DFT results

formula & space group & system & functional & valence band maximum below the vacuum level [eV] \\
\hline
monoclinic InAl$_3$As$_4$ (010) & Cm, no. 8 & film 6.1 angstroms in thickness & HSE06@PBE & 5.6 \\
In3PAs2 & Imm2 & (100) surface, 8.5 Å film & HSE & 5.4 \\